Simulation summary

InGa4AlP6 (indium gallium aluminum phosphide) in Cm, +1.5% isotropic strain within the (100) plane by GGA-PBEsol => lattice parameter a 20.05 Å, lattice parameter b 3.943 Å, lattice parameter c 6.499 Å, mass density 3.921 g/cm³, mean distance to the closest neighbouring atom 2.376 Å, minimum distance from Ga to its nearest neighbors 2.334 Å
ZrSnS4 (zirconium tin sulfide), 2D sheet, constrained to the ZrSnSe4 lattice by r2SCAN meta-GGA => theoretical bandgap 0.7 eV
ZnCdPb4O6 (zinc cadmium lead oxide) in Cm by GGA-PBE => E_form -1.0 eV per atom
monoclinic Y2O3 in C2/m by SevenNet-0 (machine-learned potential) => E_form -3.5 eV per atom [expt.: Y2O3 (Ia-3): formation enthalpy -1905.3 kJ/mol (298 K)]
NdPt5 in P6/mmm, +2% uniaxial strain along [0001] by GGA-PBE => mean lateral strain ε_lat -0.562 %
Sr5V2Mn3O15 (strontium vanadium manganese oxide) in P1 by r2SCAN meta-GGA => maximum spin magnetic moment on a single atom 2.760 Bohr magnetons
ordered InP0.5Sb0.5 in P-4m2, 50% unlike-species pairs, P-4m2 ordering by PET-OMAD-S (machine-learned potential) => K_0 51 GPa
TiNbO4 (titanium niobium oxide) in P21/c by GGA-PBE => mean atomic volume 10 Å^3/atom
silver(I) nitrite (AgNO2) in Imm2 by GGA-PBEsol => lowest q = 0 optical phonon frequency ν_opt (minus sign if imaginary) 48.08 cm⁻¹
MoSSe, sheet, +2% uniaxial strain in its plane, at right angles to a shortest lattice vector by r²SCAN+rVV10 (remark: doubtful) => conduction band minimum below the vacuum level 4.5 eV
LaAlTa2Se8 in C2 by r2SCAN meta-GGA => mass density 6.070 g/cm³, mean distance to the closest neighbouring atom 2.514 Å, lattice parameter a 8.144 Å, lattice parameter b 14.70 Å, lattice parameter c 6.298 Å, conventional-cell β 122.7 deg
ScCrO3 in P4mm, at 6 GPa by GGA-PBEsol => lattice parameter a 3.664 Å, lattice parameter c 3.949 Å, mass density 4.540 g/cm³, mean distance to the closest neighbouring atom 1.919 Å, mean bond length between the Sc site and its 4 nearest neighbours 2.155 Å